DFT results

| Compound | Symmetry | System | Theory | n-type Seebeck coefficient S (CRTA, n = 10²⁰ cm⁻³, T = 300 K) [μV K⁻¹] | S (p-type, 10²⁰ cm⁻³, 300 K, constant τ) [μV K⁻¹] |
|---|---|---|---|---|---|
| Bi2ClTe | R-3m, no. 166 | temperature: 300, doping: 20 | a constant relaxation time in r2SCAN with spin-orbit coupling | -66 | -2 |
| Pt2SeS | P-4m2 | temperature: 300, doping: 20 | a constant relaxation time in r2SCAN with spin-orbit coupling | -117 | 195 |
| Sb4SeTe2 | R-3m, no. 166 | temperature: 300, doping: 20 | a constant relaxation time in r2SCAN with spin-orbit coupling | -152 | 57 |
| ordered Ge0.5Si0.5 | P6_3mc, no. 186 | temperature: 300, doping: 20 | a constant relaxation time in r2SCAN with spin-orbit coupling | -174 | 83 |
| AsKP2Zn4 | R-3m, no. 166 | temperature: 300, doping: 20 | a constant relaxation time in r2SCAN with spin-orbit coupling | -195 | 116 |
| strontium hydride | P4/nmm, no. 129 | temperature: 300, doping: 20 | a constant relaxation time in r2SCAN with spin-orbit coupling | -147 | 163 |
| Zr2BrCl | R3m | temperature: 300, doping: 20 | a constant relaxation time in r2SCAN with spin-orbit coupling | -54 | -15 |
| zincblende mercury selenide | F-43m, no. 216 | temperature: 300, doping: 20 | a constant relaxation time in PBEsol with spin-orbit coupling | -35 | 113 |
| As2GaTl | Pmc2_1, no. 26 | temperature: 300, doping: 20 | a constant relaxation time in r2SCAN with spin-orbit coupling | -47 | 64 |
| ordered HgTe0.75Se0.25 | P-43m, no. 215 | temperature: 300, doping: 20 | a constant relaxation time in r2SCAN with spin-orbit coupling | -37 | 90 |
| NbRu2Tb | Fm-3m, no. 225 | temperature: 300, doping: 20 | a constant relaxation time in r2SCAN with spin-orbit coupling | -8 | -5 |
| Mg5SiSb2 | R-3m | temperature: 300, doping: 20 | a constant relaxation time in r2SCAN with spin-orbit coupling | -81 | 67 |
| BiHoOZn | P4/nmm, no. 129 | temperature: 300, doping: 20 | a constant relaxation time in r2SCAN with spin-orbit coupling | -15 | 3 |
| Hg3S2Te | Imm2, no. 44 | temperature: 300, doping: 20 | a constant relaxation time in r2SCAN with spin-orbit coupling | -24 | 110 |
| silver bismuth telluride | R-3m, no. 166 | temperature: 300, doping: 20 | a constant relaxation time in r2SCAN with spin-orbit coupling | -114 | 175 |
| LiPbTb3Te3 | Pm-3m | temperature: 300, doping: 20 | a constant relaxation time in r2SCAN with spin-orbit coupling | -44 | 35 |